First-principles data

formula & symmetry & system & functional & result \\
\hline
SrMg₂ScAu₄ & R3̄m & neutral missing strontium atom (v_Sr), supercell of 32 atoms & mBEEF & DOS within ~0.4 eV of EF 0.530 states/eV per atom \\
L21 TiCu₂In & - & neutral copper-on-titanium antisite defect (Cu_Ti), supercell of 32 atoms & PBEsol+DMFT & maximum dynamically screened moment of a d shell in the paramagnetic state 0.235 Bohr magnetons; maximum short-time (τ = 0) d-shell moment 1.702 Bohr magnetons \\